Calculations on hydrogen interstitial close to the amorphous HfO2/amorphous InGaZn4O7 interface (host a-HfO2, depth from interface 1: 2.7 Å, bonded neighbors: 1 O at q = +1, 1 Ga and 1 Zn at q = -1) with TASK (remark: one site in one model; one charge is only metastable; the same calculation in HSE06 missed its lab check) yield a Fermi level above the amorphous InGaZn4O7 VBM at which charge states +1 and 0 have equal formation energy of 5.06 eV.
Calculations on missing O atom near the interface of amorphous Al2O3 with amorphous InGaZn4O7 (in the amorphous InGaZn4O7, 6.4 Å away from interface 1) with HSE (remark: one site in one model; the glass itself may hold the carrier; a lower structure may be missing; this method missed its lab check) yield a Fermi level above the amorphous InGaZn4O7 VBM at which charge states +2 and 0 have equal formation energy of 2.10 eV.